DFT results

We ran transition-state theory on optB88-vdW//r²SCAN+rVV10 on the reaction [C2H2N3]* + HfCp(NMe2)3 → NMe2* + [C2H2N3]Hf(C5H5)(NMe2)2 (HfCp(NMe2)3 = (cyclopentadienyl)tris(dimethylamido)hafnium) at a full inhibitor layer of 1,2,4-triazole (bound by triazole + OH* → C2H2N3* + H2O; 3.4 per nm²), less one molecule per cell, on amorphous SiO₂ with 4.1 OH/nm² (1.45 nm² cell, gas at 10 Pa) (remark: not checked against measurements; a higher saddle may lie on the way; an unconfirmed saddle; one patch of a glass that a learned potential made; the slab has a lower form; with estimated vibrations) and found that its log k (base 10, k in s⁻¹) for the surface reaction from the adsorbed state at 250 °C is 4.9. When the reaction [C2H5S]* + Mo(CO)6 → [C2H5S]Mo(CO)5* + CO at a full inhibitor layer of ethanethiol (bound by EtSH → C2H5S* + ½ H2; 6.1 per nm²), less one molecule per cell, on bare W(110) slab (1.48 nm² cell, gas at 10 Pa) is calculated with transition-state theory on rev-vdW-DF2//r²SCAN+rVV10 (remark: not checked against measurements; an unconfirmed saddle; other bonds change too; with estimated vibrations), the log k (base 10, k in s⁻¹) for the surface reaction from the adsorbed state at 250 °C is 4.0. We ran transition-state theory on ωB97M-V//r²SCAN+rVV10 on the reaction N-H* + Hf(NMe2)4 → N-Hf(NMe2)3* + HNMe2 (Hf(NMe2)4 = tetrakis(dimethylamido)hafnium) at a full inhibitor layer of bis(dimethylamino)dimethylsilane (bound by SiMe2(NMe2)2 + H* → SiC4H12N* + C2H7N; 2.0 per nm²), less one molecule per cell, on β-Si₃N₄(0001) surface terminated with 6.0 OH nm⁻² and 6.0 NH nm⁻² (1.50 nm² cell, gas at 10 Pa) (remark: not checked against measurements; an unconfirmed saddle; other bonds change too; the slab has a lower form; with estimated vibrations) and found that its log k (base 10, k in s⁻¹) for the surface reaction from the adsorbed state at 250 °C is -5.2. We ran transition-state theory on rev-vdW-DF2//r²SCAN+rVV10 on the reaction [S]* + MoO2Cl2 → Cl* + [S]MoO2Cl* at a full inhibitor layer of hexanethiol (bound by HexSH → C6H13* + S* + ½ H2; 2.6 per nm²) on bare Mo(110) slab (1.54 nm² cell, gas at 10 Pa) (remark: not checked against measurements; from a constrained structure, not a true saddle; with estimated vibrations) and found that its log k (base 10, k in s⁻¹) for the surface reaction from the adsorbed state at 400 °C is 9.9.